When a 4-atom Bi cluster on bare cubic TaN(100), distorted (lowest heaped or upright form) is calculated with PBEsol (remark: a soft, vacancy-free slab, unlike the real crystal), the smallest Bi-Bi separation within the cluster is 3.00 angstrom, the shortest bond length to surface N is 2.76 angstrom, the Σq_Bader over the cluster atoms is -0.49 e, the sum of the Hirshfeld spin moments of the cluster atoms is 0.0 μB and the metal–support adhesion energy of the whole cluster, with the free cluster held in its adsorbed shape (positive if bound) is 5.10 eV.